At the HSE06 with spin–orbit coupling level, Zn0.875Cd0.125Se0.0625Te0.9375/In0.125Al0.875As0.125Sb0.875 on CdSe(110) shows a VBM of Zn$_{0.875}$Cd$_{0.125}$Se$_{0.0625}$Te$_{0.9375}$ relative to In$_{0.125}$Al$_{0.875}$As$_{0.125}$Sb$_{0.875}$ of -0.451 eV, a theoretical E$_{g}$(Zn$_{0.875}$Cd$_{0.125}$Se$_{0.0625}$Te$_{0.9375}$) of 1.771 eV and a theoretical E$_{g}$(In$_{0.125}$Al$_{0.875}$As$_{0.125}$Sb$_{0.875}$) of 1.414 eV. According to r2SCAN, the diamond(110)–Ti$_{5}$Si$_{3}$ interface has an interface energy E$_{int}$ of 3.37 J m-2. According to r2SCAN, a Ca$_{3}$Ni gate on HfO$_{2}$ (remark: a learned potential made the glass) has a separated-electrode WF of 2.834 eV. According to r2SCAN with HSE06 band edges, the c-BN(110)–YIr$_{2}$ interface (remark: this method failed its lab check) has an E$_{c}$ − E$_{F}$ at the interface of 2.33 eV and an E$_{F}$ − E$_{v}$ at the interface of 3.46 eV. According to r2SCAN+rVV10, R$\bar{3}$m NaYS$_{2}$(0001) deposited on C2/c Ta$_{2}$O$_{5}$(110) has a work per unit area to separate the interface into two free surfaces of 1.22 J m-2, a shortest distance across the interface of 2.21 angstrom and an interface dipole barrier of -2.11 eV. According to r2SCAN+rVV10 with HSE06 band edges, Pnma Ca$_{2}$Si(001) covered by Pm$\bar{3}$m BaMoO$_{3}$(100) (remark: this method failed a lab check: a barrier's change between two metals on one substrate) has an E$_{c}$ − E$_{F}$ at the interface of 0.64 eV and an E$_{F}$ − E$_{v}$ at the interface of 0.04 eV. According to r2SCAN+rVV10, P6$_{3}$/mmc C(0001) deposited on P$\bar{4}$m2 InGaSb$_{2}$(100) [zincblende (110)] has a shortest distance across the interface of 3.66 angstrom and an interface dipole barrier of -0.21 eV. At the r2SCAN with HSE06 band edges level, a HfPd gate on ZrO$_{2}$ (remark: a learned potential made the glass; doubtful) shows an E$_{F}$ − E$_{v}$ at the interface of 4.13 eV. According to r2SCAN, a crystalline TaV gate on Al$_{2}$O$_{3}$, interfacial oxygen 4.5 nm⁻² (remark: a learned potential made the glass; this method failed its lab check) has an effective work function of 3.937 eV. At the r2SCAN with HSE06 band edges level, the 4H-SiC(0001)–TaC interface (remark: this method failed its lab check) shows an E$_{c}$ − E$_{F}$ at the interface of 0.24 eV and an E$_{F}$ − E$_{v}$ at the interface of 2.90 eV. At the r2SCAN+rVV10 with HSE06 band edges level, Pm-3n V3Sb(100) on Cmce KO(110) (remark: this method failed a lab check: a barrier's change between two metals on one substrate) shows an E$_{c}$ − E$_{F}$ at the interface of 0.97 eV and an E$_{F}$ − E$_{v}$ at the interface of 3.26 eV. At the r2SCAN+rVV10 level, Immm Li$_{2}$PdO$_{2}$(011) deposited on Ibam SiSe$_{2}$(100) shows a work per unit area to separate the interface into two free surfaces of 0.25 J m-2, a shortest distance across the interface of 2.66 angstrom and an interface dipole barrier of -0.12 eV. According to r2SCAN+rVV10, Cc Cu$_{2}$GeSe$_{3}$(010) deposited on Fm$\bar{3}$m AgCl(110) has a work per unit area to separate the interface into two free surfaces of 0.76 J m-2, a shortest distance across the interface of 2.42 angstrom and an interface dipole barrier of -0.16 eV. At the r2SCAN+rVV10 level, P6$_{3}$mc AlN(11$\bar{2}$0) deposited on P6$_{3}$mc MoN(11$\bar{2}$0) (remark: an idealized interface; this method failed its lab check) shows a relaxed-ion A/C of the interface of -0.2 m²/F and an EOT increase with ions allowed to relax of -0.1 angstrom. According to r2SCAN+rVV10, F$\bar{4}$3m GaP(110) deposited on P6$_{3}$/mmc BN(0001) has a work per unit area to separate the interface into two free surfaces of 0.26 J m-2, a shortest distance across the interface of 3.43 angstrom and an interface dipole barrier of 0.20 eV. At the r2SCAN+rVV10 level, Fe(110)/N-terminated MoN(11$\bar{2}$0) shows a reversible work per unit area to separate the interface into two free surfaces of 2.80 J m-2, a work of adhesion W$_{ad}$ (at most 2γ_metal) of 2.80 J m-2, a θ$_{c}$ of 91 deg and an interfacial distance of 0.91 angstrom. According to r2SCAN, the β-Ga$_{2}$O$_{3}$(001)–Ti$_{5}$Si$_{3}$ interface has an interface energy E$_{int}$ of -1.15 J m-2. According to HSE06 with spin–orbit coupling, the Si$_{0.40625}$Ge$_{0.59375}$/Si heterojunction, pseudomorphic on Si(001) has a CBM of Si relative to Si$_{0.40625}$Ge$_{0.59375}$ of -0.210 eV, a VBM of Si$_{0.40625}$Ge$_{0.59375}$ relative to Si of 0.619 eV, a theoretical E$_{g}$(Si$_{0.40625}$Ge$_{0.59375}$) of 0.713 eV and a theoretical E$_{g}$(Si) of 1.123 eV. At the r2SCAN+rVV10 level, Immm V$_{3}$B$_{4}$(001) deposited on I4/mmm TiGa$_{3}$(001) shows a work per unit area to separate the interface into two free surfaces of 4.31 J m-2, a shortest distance across the interface of 2.30 angstrom and a work function difference (V$_{3}$B$_{4}$ minus TiGa$_{3}$) of -0.19 eV. According to r2SCAN, a crystalline Hf$_{3}$Ti gate on HfO$_{2}$, interfacial oxygen 7 nm⁻² (remark: a learned potential made the glass) has a separated-electrode WF of 4.079 eV and an unrelaxed work of adhesion of 2.695 J m-2. At the r2SCAN with HSE06 band edges level, the ZnO(10$\bar{1}$0)–PdCu$_{3}$ interface (remark: this method failed its lab check) shows an E$_{c}$ − E$_{F}$ at the interface of 0.51 eV and an E$_{F}$ − E$_{v}$ at the interface of 1.99 eV. At the r2SCAN+rVV10 level, I-42m Cu2CdGeSe4(103) on R-3m Ba3P2O8(01-15) shows a work per unit area to separate the interface into two free surfaces of 0.68 J m-2, a shortest distance across the interface of 1.93 angstrom and an interface dipole barrier of 1.52 eV. At the dielectric-dependent PBE0 level, 4H-SiC covered by Al$_{0.9}$Sr$_{0.1}$O$_{1.45}$ (remark: a learned potential made the glass) shows a theoretical insulator band gap of 7.158 eV. At the r2SCAN+rVV10 level, F$\bar{4}$3m ScPtSb(110) deposited on Pnnm In$_{4}$Te$_{3}$(010) shows a work per unit area to separate the interface into two free surfaces of 0.76 J m-2, a shortest distance across the interface of 2.69 angstrom and an interface dipole barrier of 0.17 eV.